Calculated properties

| Formula | Symmetry | System | Theory | Result |
|---|---|---|---|---|
| Sr4Pd8As4BiSbP2 | I4mm | - | GGA-PBE | formation enthalpy -0.73 eV per atom |
| boron subphosphide (B₆P) | R-3m, rhombohedral | neutral interstitial oxygen atom, P-rich limit, 28-atom supercell | SevenNet-l3i5+D3(BJ) (machine-learned potential) | formation enthalpy -1.74 eV |